Simulation summary

Ba2Pd6AlAs [R-3m] / r²SCAN / nearest-neighbour Pd–As distance: 2.46 Å / nearest-neighbour Pd–Al distance: 2.50 Å / nearest-neighbour Ba–Pd distance: 3.29 Å